Task: estimate the r²SCAN with HSE06 band edges result for Tm incorporated on the Ce sublattice (Tm_Ce) in cubic cerium dioxide (Δμ at the growth limit of lowest defect ΔHf) (remark: further charges may be stable).
Answer: formation energy with Fermi level at valence band top (charge +2) -0.62 eV and formation energy with Fermi level at valence band top (charge +1) 0.35 eV

Q: What does r²SCAN with spin–orbit coupling give for Sc2TiMnSi2 [P-4m2]?
A: The magnetic anisotropy constant is 0.12 MJ/m³ and the magnetic anisotropy energy is 0.079 meV per magnetic atom.

Task: estimate the r²SCAN with spin–orbit coupling result for MgTaNi14 [P4/mmm].
Answer: orbital moments (spins along c, Ta) 0.002 μB and orbital moments (spins along a, Ta) -0.002 μB

Task: estimate the r²SCAN with spin–orbit coupling result for V2PdN [Pmmn].
Answer: magnetic anisotropy constant 0.13 MJ/m³ and magnetic anisotropy energy 0.038 meV per magnetic atom

Task: estimate the HSE06 hybrid DFT result for N incorporated on the Sn sublattice (N_Sn) in SrCaSn [Pnma].
Answer: transition level above valence band (+1/0) 0.40 eV and transition level below conduction band (+1/0) 0.27 eV

Q: What does r²SCAN with HSE06 band edges give for Mn incorporated on the W sublattice (Mn_W) in YWN3 [P2_1/m] (remark: further charges may be stable)?
A: The classical barrier to nonradiative capture (electron capture at charge 0) is 0.15 eV.

Q: What does r2SCAN meta-GGA give for Li6Pt2Cu [R-3m]?
A: The daylight through a 10 nm film is 36 %.

Q: What does HSE06 with spin–orbit coupling give for n-type conduction in K3Ta(O2)4 (potassium tetraperoxotantalate) [I-42m]?
A: The highest power factor over relaxation time (300 K) is 8.0 ×10¹⁰ W/(m K² s), the highest power factor over relaxation time (600 K) is 20 ×10¹⁰ W/(m K² s) and the highest power factor over relaxation time (900 K) is 26 ×10¹⁰ W/(m K² s).